## 4H-SiC, interstitial rhodium atom (Rh_i), 4H polytype, charge +2, spin 1/2, about Cs symmetry, nucleus: Si with 4 C at 1.87 to 1.89 Å, 3.74 Å from the atom with the most spin
HSE06 hybrid DFT results
remark: the isotropic part lacks core polarization
²⁹Si Fermi contact term: -19.2 MHz
²⁹Si anisotropic hyperfine parameter b (with A∥ = a + 2b): -2.09 MHz